First-principles data

HSE06 hybrid DFT run on monoclinic BiCdISe₂ in C2/m finished: calculated direct gap Eg^dir = 2.07 eV